Simulation summary

NbW₃S₄Se₄ (#44) by r2SCAN+D3(BJ) → longest Nb–X distance (X = first-shell neighbor) 2.563 angstrom
Nb3MoAs6 (Cm), at 9 GPa by DFT-r2SCAN → longest Nb–X distance (X = first-shell neighbor) 2.679 angstrom, relative volume variation -7.580 %
Nb₄Al (#69), +0.75% axial strain in the [001] direction by DFT-r2SCAN → longest Nb–X distance (X = first-shell neighbor) 3.396 angstrom, average transverse strain -0.222 %
TaNb3P8 (P1) by DFT-r2SCAN → longest Nb–X distance (X = first-shell neighbor) 3.294 angstrom
NbCu3Al (Cmcm), -1.5% uniaxial strain along [001] by DFT-r2SCAN → longest Nb–X distance (X = first-shell neighbor) 3.319 angstrom, average transverse strain 0.667 %
Nb₃SnC (#63), ε_biax = +1% in the (100) plane by DFT-r2SCAN → longest Nb–X distance (X = first-shell neighbor) 2.207 angstrom, ε_zz (z normal to the (100) plane) -1.219 %
Nb₂Mo₃Se₁₀ (#8), ε_biax = -3.6% in the (001) plane by r2SCAN+D3(BJ) → longest Nb–X distance (X = first-shell neighbor) 2.616 angstrom, ε_zz (z normal to the (001) plane) 1.225 %
Nb₁₁Ru (#71), -1.5% axial strain in the [010] direction by DFT-r2SCAN → longest Nb–X distance (X = first-shell neighbor) 3.349 angstrom, average transverse strain 0.499 %
Nb₂InO₆ (#12), at a pressure of 8 GPa by DFT-r2SCAN → longest Nb–X distance (X = first-shell neighbor) 2.199 angstrom, relative volume variation -7.842 %
TaNbO₅ (#6), at a pressure of 2.5 GPa by DFT-r2SCAN → longest Nb–X distance (X = first-shell neighbor) 2.245 angstrom, relative volume variation -1.107 %
TaNb₅P₆ (#38) by DFT-r2SCAN → longest Nb–X distance (X = first-shell neighbor) 2.544 angstrom
Nb₃GaN (#63), ε_biax = +1.6% in the (001) plane by DFT-r2SCAN → longest Nb–X distance (X = first-shell neighbor) 2.235 angstrom, ε_zz (z normal to the (001) plane) -1.136 %
NbMoTe₄ (#38) by r2SCAN+rVV10 → longest Nb–X distance (X = first-shell neighbor) 2.798 angstrom
TaNb₁₀ (#12), ε_biax = +1.5% in the (001) plane by DFT-r2SCAN → longest Nb–X distance (X = first-shell neighbor) 2.925 angstrom, ε_zz (z normal to the (001) plane) -2.174 %
monoclinic NbTe₂ (#12), +1.5% axial strain in the [010] direction by DFT-r2SCAN → longest Nb–X distance (X = first-shell neighbor) 2.930 angstrom, average transverse strain -0.438 %
TaNb₁₁ (#71), ε_biax = -1% in the (010) plane by DFT-r2SCAN → longest Nb–X distance (X = first-shell neighbor) 2.910 angstrom, ε_zz (z normal to the (010) plane) 1.299 %
HfNb₂P (#63) by DFT-r2SCAN → longest Nb–X distance (X = first-shell neighbor) 3.175 angstrom
NbV₅ (#65), ε_biax = -1% in the (001) plane by DFT-r2SCAN → longest Nb–X distance (X = first-shell neighbor) 3.067 angstrom, ε_zz (z normal to the (001) plane) 1.062 %
Nb3VO10 (P1), -1.6% biaxial strain in the (001) plane by DFT-r2SCAN → longest Nb–X distance (X = first-shell neighbor) 2.276 angstrom, ε_zz (z normal to the (001) plane) 0.975 %
NbOBrI2 (C2/m), +0.5% biaxial strain in the (010) plane by r2SCAN+D3(BJ) → longest Nb–X distance (X = first-shell neighbor) 1.928 angstrom, ε_zz (z normal to the (010) plane) -0.029 %
Nb₃W₃Mo₂ (#35), +2% axial strain in the [100] direction by DFT-r2SCAN → longest Nb–X distance (X = first-shell neighbor) 3.317 angstrom, average transverse strain -0.556 %
Al2TaNbO8 (Cm), -2% biaxial strain in the (100) plane by DFT-r2SCAN → longest Nb–X distance (X = first-shell neighbor) 2.264 angstrom, ε_zz (z normal to the (100) plane) 1.875 %